{"formula": "clean Co(0001) compared with amorphous SiO2 with an OH density of 4.1 nm⁻²", "case": "initial uptake of (1,3-cyclohexadiene)(p-cymene)ruthenium with no inhibitor, precursor gas at 10 Pa", "xc": "transition-state theory on rev-vdW-DF2//r2SCAN+rVV10 (no better than guessing on published processes)", "remark": "this method missed its lab check on sticking probabilities; first steps on ideal surfaces, not a film's selectivity; one patch of a glass that a learned potential made; the limits are for a further step that takes 1 s or no time; the slab has a lower form; this approach missed its lab check on selectivity; uptake on SiO2 may be too low", "lower estimate of log10 of the relative uptake rate, Co(0001) vs. SiO2, at T = 150 °C": 0.7, "lower estimate of log10 of the relative uptake rate, Co(0001) vs. SiO2, at T = 250 °C": 0.9, "lower estimate of log10 of the relative uptake rate, Co(0001) vs. SiO2, at T = 350 °C": 1.1, "maximum log10 ratio of uptake rates, Co(0001) over SiO2, at 150 °C (upper bound)": 7.4, "maximum log10 ratio of uptake rates, Co(0001) over SiO2, at 250 °C (upper bound)": 8.9, "maximum log10 ratio of uptake rates, Co(0001) over SiO2, at 350 °C (upper bound)": 9.1}